{"formula": "amorphous InGaZnO4 (cooled at 3 K/ps)", "case": "O atom (bonded to 1 In, 1 Ga and 2 Zn at 1.83 to 2.17 Å), defect-free, quenched sample 2", "xc": "HSE06 on r2SCAN geometries", "remark": "such values missed their lab check; a learned potential made the glass", "quadrupole coupling C_Q of ¹⁷O [MHz]": 3.46}
{"formula": "Mo(110), with half a layer of O in threefold hollows (2×1)", "case": "surface Mo atom (bonded to O, H and 10 Mo; 1.1 Å below the adsorbate-free surface's top heavy atom) beside intact adsorbed B2H6, coverage 0.89 per nm²", "xc": "r2SCAN+rVV10", "remark": "at best metastable, as a reacted form is lower", "bond length Mo-O [Å]": 2.07, "bond length Mo-H [Å]": 2.14, "shortest bond length Mo-Mo [Å]": 2.60, "longest bond length Mo-Mo [Å]": 3.21}
{"formula": "clean Si(111)-2×2 with adatoms", "case": "reaction Ge2H6(g) → GeH3* + GeH3* (dissociative adsorption; GeH3 goes to the Si rest atom and GeH3 to the Si adatom) at an adatom and the nearest rest atom (bare Si and bare Si), 1.54 nm² cell", "xc": "transition-state theory on r2SCAN+rVV10", "remark": "this method missed its lab check on barriers", "log10 of the rate constant of crossing the barrier in s⁻¹ (from the adsorbed state, 800 °C)": 9.6, "log10 of the rate constant of crossing the barrier in s⁻¹ (from the adsorbed state, 1000 °C)": 10.0}
{"formula": "monoclinic HfO2", "case": "oxygen divacancy, charge -1, spin 1/2, on the O site with 4 Hf at a mean 2.20 Å and the O site with 4 Hf at a mean 2.20 Å, about Ci symmetry, nucleus: Hf with 6 O at 2.04 to 2.26 Å, 3.32 Å from the atom with the most spin, mean of 2 alike", "xc": "r2SCAN on HSE06 geometries", "remark": "hardly checked against measurements for such a metal; the orbital term is left out, and may be large; the isotropic part lacks core polarization", "isotropic ¹⁷⁷Hf hyperfine coupling a [MHz]": -14.2, "axial ¹⁷⁷Hf hyperfine coupling b (A∥ = a + 2b) [MHz]": 2.87}
{"formula": "the aqueous reaction CH3C(O)OOH + SiH(SiH3)3 → CH3COOH + SiH(SiH3)2(OSiH3)", "case": "undissociated molecules at 1 mol/L in pure water, no explicit solvent", "xc": "ωB97M-V/SMD//B3LYP-D4", "remark": "checked against only a few measurements", "Gibbs energy of reaction at 25 °C [kJ/mol]": -481.3, "electronic energy of reaction [kJ/mol]": -486.6}
{"formula": "α-cristobalite SiO2(101) with an F coverage of 4.9 nm⁻²", "case": "ligand transfer F* + SiCl(CH3)3 → Cl* + SiF(CH3)3, which hands Cl to a top Si atom (originally bonded to 3 O and 1 F), 1.63 nm² cell", "xc": "HSE06-D3(BJ)//r2SCAN+rVV10", "remark": "not checked against measurements", "adsorption energy before reaction (negative if bound) [eV]": -0.48, "reaction energy (from the separated reactants to the separated products) [eV]": 0.12, "reaction energy (from the separated reactants to the adsorbed products, before desorption) [eV]": -0.23, "desorption energy of the gaseous product [eV]": 0.35}
{"formula": "2H-AlN", "case": "N-site As, neutral, 1e20 defects/cm³, averaged over directions", "xc": "HSE06 (partly with r2SCAN force constants) + T-matrix and Boltzmann transport", "remark": "the same calculation in r2SCAN missed its lab check", "reduction of the lattice thermal conductivity at 300 K [%]": 61, "added thermal resistivity at 300 K [m K/kW]": 4.6}
{"formula": "reaction of [AsO2(OH)2]⁻ with H2O2 in water to give [AsO2(HO2)(OH)]⁻ and H2O", "case": "ligand, in any protonation state: peroxide", "xc": "ωB97M-V/C-PCM//B3LYP-D4 with no outer waters", "remark": "not checked against measurements, and ωB97M-V/SMD's mean absolute error on binding constants is 8.1 log units", "log10 of the equilibrium constant at 25 °C": -1.5}
{"formula": "fluorinated monoclinic ZrO2(-111), with 18.0 F per nm²", "case": "etch step *ZrF5 + HCl(g) → *ZrF5-Cl + H (on 1 O) (HCl splitting its H-Cl bond), 1.33 nm² cell", "xc": "rev-vdW-DF2//r2SCAN+rVV10", "remark": "not checked against measurements; a surface atom is also pulled from its site; other bonds change too; the product isn't quite the equation's; the surface is metastable, as it has a lower form", "reaction energy (from the separated reactants to the product) [eV]": 0.83}
{"formula": "TaN", "sg": "#225", "case": "in shear on (110) along [1-10], other stresses relaxed", "xc": "r²SCAN", "remark": "in r2SCAN the structure is unstable, or nearly so, even before it's strained", "shortest Ta-N distance (among the unstrained crystal's neighbours, at the highest stress) [Å]": 2.11, "longest Ta-N distance (among the unstrained crystal's neighbours, at the highest stress) [Å]": 2.39}
{"formula": "α-Al2O3", "case": "Al-site Si neighboring an Al-site vacancy, charge -2, C3 symmetry", "xc": "RPBE at r2SCAN's lattice", "mean distance from Si to 3 O neighbours (for the defect's Si) [Å]": 1.776}
{"formula": "HCO* → CO* + H* on Al/Ni-terminated NiAl(110)", "xc": "harmonic transition-state theory on rev-vdW-DF2", "remark": "this method missed its lab check on barriers", "log10 of the forward rate constant in s⁻¹ (200 °C)": 6.2, "log10 of the forward rate constant in s⁻¹ (300 °C)": 7.5, "log10 of the forward rate constant in s⁻¹ (400 °C)": 8.5, "log10 of the backward rate constant in s⁻¹ (300 °C, per site at unit coverages)": 1.2}
{"formula": "reaction cyclo[C(C)CHCHCHCH]* → CHCHCHC(C)CH* on Ni-terminated δ-Ni2Si(100) (axes b < a < c)", "xc": "r2SCAN+rVV10//rev-vdW-DF2", "remark": "the same calculation in rev-vdW-DF2 missed its lab check", "activation barrier from the adsorbed reactant [eV]": 1.63}
{"formula": "gaseous MoCl(NMe2)", "case": "name: chloro(dimethylamido)molybdenum", "xc": "CCSD(T)//ωB97X-D3(BJ)", "remark": "not checked against measurements", "vertical ionization energy [eV]": 7.60, "adiabatic ionization energy [eV]": 6.90, "vertical electron affinity [eV]": 0.78}
{"formula": "amorphous GeO2", "case": "reaction Ge-O + H2O → Ge-OH + H-O of one molecule with one Ge-O bond, at one 1.75 Å bond picked for a low transition state, with the attacked Ge bonded to 4 O, and the leaving O to 2 Ge at an angle of 126° to the bond", "xc": "transition-state theory on r2SCAN+rVV10", "remark": "not checked against measurements; a learned potential made the glass; may be several orders of magnitude too high; no tunnelling or back reaction", "log10 of the rate constant in s⁻¹ (once the molecule is beside the bond, 25 °C)": 3.5, "log10 of the rate per bond in s⁻¹ (in equilibrium with the gas at 1 bar, 25 °C)": 3.5}
{"formula": "MoOCl4···Si(OH)(CH3)(OSiH3)2 precursor complex for gas-phase conversion to MoO(OSi(CH3)(OSiH3)2)Cl3 and HCl", "case": "singlet; second reactant: a molecular model of a silanol beside a methyl; surface modeled: a low-k organosilicate", "xc": "PW6B95-D3(BJ)//ωB97X-D3(BJ)", "remark": "not checked against measurements", "enthalpy at 298 K relative to the separated reactants [kJ/mol]": -71.8}
{"formula": "interstitial Zn in amorphous Al3O3N", "case": "Fermi level at mid-gap", "xc": "r²SCAN", "remark": "not checked against measurements; a learned potential made the glass", "most stable charge state [e]": 2}
{"formula": "reaction Ni(dmap)* + O* → Ni(CH3N(CH3)CH2C(CH3)O)* + OH* on Ni(111)", "case": "dmap: 1-dimethylamino-2-propoxide", "xc": "rev-vdW-DF2", "remark": "this method missed its lab check", "activation barrier from the separately adsorbed reactants [eV]": 1.16}
{"formula": "polar orthorhombic (Pca21) ZrO2 with Y on 3.12% of the cation sites and V on 3.12% of the cation sites", "case": "stress-free, one quasi-random Zr30YVO64 cell", "xc": "r2SCAN+rVV10", "remark": "not checked against measurements", "Hill bulk modulus [GPa]": 192, "Hill shear modulus [GPa]": 99}
{"formula": "4H-SiC(11-20) with H on all other sites", "case": "reaction SiF4(g) → SiF3* + F* (dissociative adsorption; SiF3 goes to the C atom and F to the Si atom) at two bonded surface atoms (bare Si and bare C), 1.07 nm² cell", "xc": "r2SCAN+rVV10", "Si-C distance at the transition state (a bond that the reaction forms) [Å]": 2.88, "F-Si distance at the transition state (a bond that the reaction forms) [Å]": 2.12, "Si-F distance at the transition state (a bond that the reaction breaks) [Å]": 1.64, "lower bound on the transition state's imaginary frequency [cm-1]": 117}
{"formula": "Mg single atom on pristine 1H-phase TaS2 monolayer, free-standing", "xc": "rev-vdW-DF2", "remark": "the same calculation in r2SCAN+rVV10 missed its lab check", "binding energy (at its deepest site, against the free atom, positive if bound) [eV]": 2.50, "energy relative to the free atom (at the transition state for passing through) [eV]": 1.73, "energy relative to bulk Mg (at its deepest site) [eV]": -1.13, "energy relative to bulk Mg (at the transition state for passing through) [eV]": 3.10}
{"formula": "the reaction Ru(hfac)2* → Ru(hfac)* + hfac* on Ru(0001)", "case": "hfac: hexafluoroacetylacetonate", "xc": "harmonic transition-state theory on rev-vdW-DF2", "remark": "this method missed its lab check on barriers", "log10 of the forward rate constant in s⁻¹ (200 °C)": 3.5, "log10 of the forward rate constant in s⁻¹ (300 °C)": 5.4, "log10 of the forward rate constant in s⁻¹ (400 °C)": 6.7, "log10 of the backward rate constant in s⁻¹ (300 °C, per site at unit coverages)": 8.0}
{"formula": "gas-phase WO⁺ production via e⁻ + WO(NH2) → WO⁺ + NH2 + 2e⁻", "xc": "r2SCAN-D4//ωB97X-D3(BJ)", "remark": "not checked against measurements", "thermochemical threshold energy at 0 K [eV]": 11.84}
{"formula": "amorphous oxide of In and Zn in the atomic ratio 1:3", "case": "Zn atom (neighbours O at 1.95, 1.97, 2.03 and 2.04 Å; nearest metal Zn at 2.87 Å), defect-free, quenched sample 1", "xc": "r2SCAN ΔSCF", "remark": "not checked against measurements; a learned potential made the glass", "core-level Zn 2p binding-energy shift (relative to its element's mean in the defect-free film) [eV]": 0.17}